Simulation summary

r2SCAN run on Sn4Cu2In (space group R-3m, #166) finished: density of states within about 0.2 eV of the Fermi level = 0.368 states/eV per atom
r2SCAN run on MoV2Te6 (space group C2/m, #12), uniaxial strain ∥ [100]: +1.5% finished: density of states within about 0.2 eV of the Fermi level = 0.347 states/eV per atom
r²SCAN+rVV10 run on YAu3B2 (space group P6/mmm) finished: density of states within about 0.2 eV of the Fermi level = 0.516 states/eV per atom
HSE06 run on SrIr2P2 (space group I4/mmm), +3% uniaxial strain along [110], other dimensions held finished: density of states within about 0.2 eV of the Fermi level = 0.335 states/eV per atom, energy relative to the unstrained cell = 16.21 meV/atom, uniaxial stress, positive in tension = 8.906 GPa
BEEF-vdW run on CuAg (space group P4/mmm, #123), +2% strain along [100], no Poisson relaxation finished: density of states within about 0.2 eV of the Fermi level = 0.300 states/eV per atom, energy relative to the unstrained cell = 2.499 meV/atom, uniaxial stress, positive in tension = 2.643 GPa
LDA run on RhCoInAl (space group F-43m) finished: density of states within about 0.2 eV of the Fermi level = 0.624 states/eV per atom, mean Fermi velocity = 3.303 10⁵ m/s
optPBE-vdW run on Ga2Mo2C (space group P63/mmc, #194), +1.6% strain along [0001], no Poisson relaxation finished: density of states within about 0.2 eV of the Fermi level = 0.439 states/eV per atom, energy relative to the unstrained cell = 3.713 meV/atom, uniaxial stress, positive in tension = 4.891 GPa
r²SCAN+D3(BJ)-ATM run on TaTe2 (space group R3m, #160), 6 GPa finished: density of states within about 0.2 eV of the Fermi level = 0.784 states/eV per atom, mean Fermi velocity = 3.021 10⁵ m/s